Calculated properties

ωB97M-V//ωB97X-D3(BJ) run on gas-phase reaction HfCpCl3 + B(OH)(OSiH3)2 → Hf(OB(OSiH3)2)CpCl2 + HCl, second reactant: a molecular model of boron's hydroxyl; surface modeled: silica (remark: not checked against measurements) finished: activation enthalpy at 298 K (from separated reactants, singlet path) = 19.7 kJ/mol
r²SCAN-D4//PBE0-D3(BJ) run on gas-phase reaction Sr(NEt2)2 → SrH(NEt2) + EtN=CHMe (remark: not checked against measurements; the saddle lies below the separated products) finished: activation enthalpy at 298 K (one step) = 85.5 kJ/mol
r²SCAN-D4//ωB97X-D3(BJ) run on gas-phase reaction Ru(C2H5)Cp(CO)2 + Si(OH)(NH2)3 → Ru(OSi(NH2)3)Cp(CO)2 + C2H6, second reactant: a molecular model of a silanol on nitride; surface modeled: silicon nitride (remark: not checked against measurements) finished: activation enthalpy at 298 K (from separated reactants, singlet path) = 172.9 kJ/mol
r²SCAN-D4//PBE0-D3(BJ) run on the gas-phase reaction WF6 + H2 → WHF5 + HF (remark: not checked against measurements) finished: activation enthalpy at 298 K (one step, from separated reactants) = 177.2 kJ/mol
PBE0-D3(BJ) run on gas-phase reaction Se(NEtMe)2 → Se(NHMe)(NEtMe) + C2H4 (remark: not checked against measurements) finished: activation enthalpy at 298 K (one step) = 258.5 kJ/mol, activation entropy at 298 K and 1 bar (one step) = -5 J/(mol K)
r²SCAN-D4//ωB97X-D3(BJ) run on gas-phase protolysis Ir(C2H4)2Cp + CH3OH → Ir(C2H4)2(CH3O) + CpH (remark: the same calculation in ωB97M-V missed its lab check on activation energies; the saddle lies below the separated products) finished: activation enthalpy at 298 K (from separated reactants, singlet path) = 86.8 kJ/mol
CCSD(T)//PBE0-D3(BJ) run on gas-phase reaction Ti(iPr)(NMe2)3 → TiH(NMe2)3 + propene (remark: not checked against measurements) finished: activation enthalpy at 298 K (one step) = 144.9 kJ/mol
ωB97M-V//ωB97X-D3(BJ) run on the gas-phase abstraction HfF4 + SiH3 → HfF3 + SiH3F (remark: this method missed its lab check on activation energies; strong spin-orbit coupling is left out) finished: activation enthalpy at 298 K (from separated reactants, doublet path) = 38.4 kJ/mol
r²SCAN-D4//PBE0-D3(BJ) run on gas-phase reaction PH2(OMe) → PH3 + HCHO (remark: not checked against measurements) finished: activation enthalpy at 298 K (one step) = 285.0 kJ/mol
CCSD(T)//PBE0-D3(BJ) run on gas-phase reaction SeH(nPr) → SeH2 + propene (remark: not checked against measurements) finished: activation enthalpy at 298 K (one step) = 268.2 kJ/mol
PW6B95-D3(BJ)//ωB97X-D3(BJ) run on gas-phase ligand exchange Ru(acac)2(CO)2 + Si2H6 → RuH(acac)(CO)2 + CH3C(O)CHC(CH3)OSiH2SiH3, acac: acetylacetonate (remark: not checked against measurements; part of the path wasn't followed, so the barrier may be higher) finished: activation enthalpy at 298 K (from separated reactants, singlet path) = 98.4 kJ/mol
ωB97M-V//PBE0-D3(BJ) run on gas-phase reaction SiH3OCH3 → SiHOCH3 + H2 (remark: this method missed its lab check on main-group barriers) finished: activation enthalpy at 298 K (one step) = 264.1 kJ/mol
CCSD(T)//PBE0-D3(BJ) run on gas-phase reaction Te(NEtMe)2 + H2O → Te(NEtMe)(OH) + HNEtMe (remark: not checked against measurements; the barrier from the reactants' complex may be much higher) finished: activation enthalpy at 298 K (one step, from separated reactants) = 35.8 kJ/mol
r²SCAN-D4//PBE0-D3(BJ) run on the gas-phase reaction Si2Cl6 + NH3 → Si(SiCl3)Cl2(NH2) + HCl (remark: not checked against measurements; the barrier from the reactants' complex may be much higher) finished: activation enthalpy at 298 K (one step, from separated reactants) = 31.5 kJ/mol
ωB97M-V//PBE0-D3(BJ) run on gas-phase reaction SiMe3Cl + HF → SiMe2FCl + CH4 (remark: not checked against measurements; the barrier from the reactants' complex may be much higher) finished: activation enthalpy at 298 K (one step, from separated reactants) = 131.5 kJ/mol, Gibbs energy of activation at 298 K and 1 bar (one step, from separated reactants) = 173 kJ/mol, Gibbs energy of activation at 500 K and 1 bar (one step, from separated reactants) = 203 kJ/mol, Gibbs energy of activation at 700 K and 1 bar (one step, from separated reactants) = 234 kJ/mol
ωB97M-V//PBE0-D3(BJ) run on gas-phase reaction CoCp(CO)2 + H2O → Co(OH)(CO)2 + CpH (remark: not checked against measurements; the products need a change of spin; the barrier from the reactants' complex may be much higher) finished: activation enthalpy at 298 K (one step, from separated reactants) = 165.3 kJ/mol, Gibbs energy of activation at 298 K and 1 bar (one step, from separated reactants) = 208 kJ/mol, Gibbs energy of activation at 500 K and 1 bar (one step, from separated reactants) = 239 kJ/mol, Gibbs energy of activation at 700 K and 1 bar (one step, from separated reactants) = 269 kJ/mol
ωB97M(2)//PBE0-D3(BJ) run on gas-phase reaction VO(OiPr)3 → VO(OH)(OiPr)2 + propene (remark: not checked against measurements) finished: activation enthalpy at 298 K (one step) = 242.0 kJ/mol
ωB97M(2)//PBE0-D3(BJ) run on the gas-phase reaction ZnCl(OiPr) → ZnHCl + Me2CO (remark: not checked against measurements) finished: activation enthalpy at 298 K (one step) = 135.2 kJ/mol
PBE0-D3(BJ)//ωB97X-D3(BJ) run on gas-phase reaction Si(CH3)3(NHSi(CH3)3) + HOSiH2OSiH2OH → Si(CH3)3(OSiH2OSiH2OH) + Si(CH3)3(NH2), second reactant: a molecular model of a pair of neighbouring silanols; surface modeled: silica (remark: not checked against measurements; a proton relay through the neighboring OH wasn't searched, and can be far lower) finished: activation enthalpy at 298 K (from separated reactants, singlet path) = 45.4 kJ/mol
ωB97M-V//ωB97X-D3(BJ) run on silylation channel of the gas-phase CuCl + Si₂Cl₆ reaction leading to Cu(SiCl₃) + SiCl₄ (remark: not checked against measurements) finished: activation enthalpy at 298 K (from separated reactants, singlet path) = -0.7 kJ/mol
ωB97M(2)//PBE0-D3(BJ) run on gas-phase reaction InMe2(OiPr) + H2O → InMe2(OH) + iPrOH (remark: not checked against measurements; the saddle lies below the separated products; the reactants first form a complex; the barrier from the reactants' complex may be much higher) finished: activation enthalpy at 298 K (one step, from separated reactants) = -55.6 kJ/mol
PW6B95-D3(BJ)//ωB97X-D3(BJ) run on gas-phase ligand-exchange reaction GeCl₄ + SiH(CH₃)₃ → GeHCl₃ + SiCl(CH₃)₃ (remark: not checked against measurements) finished: activation enthalpy at 298 K (from separated reactants, singlet path) = 134.4 kJ/mol
CCSD(T)//PBE0-D3(BJ) run on gas-phase reaction Sn(OEt)4 + NH3 → Sn(NH2)(OEt)3 + EtOH (remark: not checked against measurements; the saddle lies below the separated products; the barrier from the reactants' complex may be much higher) finished: activation enthalpy at 298 K (one step, from separated reactants) = 9.9 kJ/mol
r²SCAN+rVV10//PBE0-D3(BJ) run on gas-phase reaction Al(CH3CH(CH2)CH3)I2 → AlHI2 + CH3C(CH2)CH3 (remark: the same calculation in ωB97M-V missed its lab check on main-group barriers; the saddle lies below the separated products) finished: activation enthalpy at 298 K (one step) = 91.4 kJ/mol